Computed values

- Co3 Hg1 Mg4 O32 P8 Sr4 (#1): r2SCAN+U shear modulus of elasticity 38 GPa, Young's modulus 100 GPa